formula, symmetry, functional, remark, energy relative to the composition-weighted average of ScAuAl and ScAgAl in their P-62c forms [meV atom⁻¹]
Sc2AgAuAl2, P3, HISS, doubtful, -5.170